DFT (r2SCAN) run on Er3Zn4Si4 (C2/m) finished: enthalpy of formation = -0.55 eV/atom
hybrid DFT (HSE06) run on orthorhombic B2O4Sr (Pbcn) finished: calculated band gap = 6.94 eV